{"formula": "La₄Ti₅Te₃O₂₄", "sg": "P1, No. 1", "case": "neutral Ti monovacancy (site 1 of 5), pure-element reservoirs, 36-atom supercell", "xc": "MACE-MPA-0 (machine-learned potential)", "defect formation enthalpy ΔHf [eV]": 9.9}
{"formula": "MgSiO3", "sg": "C2/m", "case": "neutral Mg vacancy, 30-atom cell, from the pure elements", "xc": "SevenNet-l3i5 (machine-learned potential)", "defect formation enthalpy ΔHf [eV]": 7.4}
{"formula": "intermetallic CoPd", "sg": "R3̄m, No. 166", "case": "neutral N interstitial defect, Pd-rich environment, 32 atoms per supercell", "xc": "PET-OMat-S (machine-learned potential)", "defect formation enthalpy ΔHf [eV]": 0.8}
{"formula": "ZnCo2S4", "sg": "Fd-3m", "case": "neutral Zn vacancy, 28-atom cell, from the pure elements", "xc": "PBEsol", "remark": "doubtful: it includes the strain energy of another functional's geometry", "defect formation enthalpy ΔHf [eV]": 2.2}
{"formula": "germanium", "sg": "P3̄m1, No. 164", "case": "neutral O interstitial defect, pure-element reservoirs, 36-atom supercell", "xc": "SevenNet-l3i5 (machine-learned potential)", "defect formation enthalpy ΔHf [eV]": -1.1}
{"formula": "hafnium ruthenium iridium oxide (HfRu₂IrO₈)", "sg": "Pmmm, No. 47", "case": "neutral O monovacancy (next to 1 Hf and 2 Ru), pure-element reservoirs, 24-atom supercell", "xc": "SevenNet-0 (machine-learned potential)", "defect formation enthalpy ΔHf [eV]": 3.4}
{"formula": "ordered Sc₀.₈Al₀.₂N", "sg": "C2/m, No. 12", "case": "neutral Al-on-Sc antisite (site 1 of 2), pure-element reservoirs, 30-atom supercell", "xc": "PET-OMat-S+D3(BJ) (machine-learned potential)", "defect formation enthalpy ΔHf [eV]": 2.0}
{"formula": "ordered Cd₀.₅Hg₀.₅S₀.₅Se₀.₅", "sg": "R3m, No. 160", "case": "neutral S monovacancy, -3% biaxial strain in the (0001) plane of the ordered structure, 28-atom supercell, referenced to the pure elements", "xc": "PET-OMat-S (machine-learned potential)", "defect formation enthalpy ΔHf [eV]": 1.0}
{"formula": "ordered In₀.₂₅Ga₀.₇₅Se", "sg": "P3m1, No. 156", "case": "neutral Se self-interstitial, pure-element reservoirs, 32-atom supercell", "xc": "rev-vdW-DF2", "remark": "doubtful: it includes the strain energy of another functional's geometry", "defect formation enthalpy ΔHf [eV]": 0.6}
{"formula": "calcium palladium germanide (Ca₂Pd₃Ge)", "sg": "R3̄m, No. 166", "case": "neutral Ca-on-Ge antisite, pure-element reservoirs, 24-atom supercell", "xc": "optB86b-vdW", "remark": "doubtful: it includes the strain energy of another functional's geometry", "defect formation enthalpy ΔHf [eV]": 2.2}
{"formula": "thorium rhodium silicide (ThRhSi₃)", "sg": "I4mm, No. 107", "case": "neutral Th self-interstitial, pure-element reservoirs, 25-atom supercell", "xc": "PBEsol", "defect formation enthalpy ΔHf [eV]": 7.1}
{"formula": "ordered Ge₀.₅Si₂.₅N₄", "sg": "I4̄, No. 82", "case": "neutral Si monovacancy (site 2 of 2), pure-element reservoirs, 28-atom supercell", "xc": "SCAN", "remark": "doubtful: it includes the strain energy of another functional's geometry", "defect formation enthalpy ΔHf [eV]": 10.0}
{"formula": "intermetallic CuAl₃", "sg": "C2/m, No. 12", "case": "neutral Cu monovacancy, Cu-rich environment, 48 atoms per supercell", "xc": "LDA", "remark": "doubtful: it includes the strain energy of another functional's geometry", "defect formation enthalpy ΔHf [eV]": 0.9}
{"formula": "indium copper oxide (InCu₇O₄)", "sg": "C2/m, No. 12", "case": "neutral Cu monovacancy (site 2 of 4), pure-element reservoirs, 24-atom supercell", "xc": "RPBE", "remark": "doubtful: it includes the strain energy of another functional's geometry", "defect formation enthalpy ΔHf [eV]": -0.2}
{"formula": "ordered GaTe₀.₂₅Se₀.₂₅S₀.₅", "sg": "R3m, No. 160", "case": "neutral Se monovacancy, pure-element reservoirs, 32-atom supercell", "xc": "LDA", "defect formation enthalpy ΔHf [eV]": 2.9}
{"formula": "HfTiCO", "sg": "R3m", "case": "neutral Ti-on-Hf antisite, 28-atom cell, from the pure elements", "xc": "PBE", "remark": "doubtful: it includes the strain energy of another functional's geometry", "defect formation enthalpy ΔHf [eV]": 0.1}